First-principles data

compound & symmetry & theory & calculated band gap [eV] \\
\hline
P$_{6}$S$_{3}$ & C2/c, #15 & r2SCAN+D4 & 1.7 \\
Ti$_{3}$Rh$_{4}$Sn$_{4}$ & R$\bar{3}$m, #166 & r2SCAN & 0.0 \\
LaYCu$_{2}$Ge$_{2}$ & P$\bar{3}$m1, #164 & r2SCAN & 0.0 \\
SbAs$_{3}$Se$_{6}$ & P2$_{1}$, #4 & HSE06 & 1.2 \\
Cs$_{2}$HfF$_{6}$ & Fm$\bar{3}$m, #225 & HSE06 & 9.5 \\
CaPt(BO$_{3}$)$_{2}$ & R$\bar{3}$, #148 & HSE06 & 4.1 \\
Cr$_{2}$WMoO$_{8}$ & P2, #3 & HSE06 & 1.2 \\
PbPtF6 & R-3m & HSE06 & 4.0 \\